With HSE06, we obtain for Ag_Hf in ordered Hf0.5Zr0.5O2 (space group Pc) (spin magnetic moments of 1 and 0 μB in charge states 0 and -1, respectively) (remark: such values missed their lab check) an emission linewidth at 0 K for electron capture by the 0 charge state of 0.64 eV.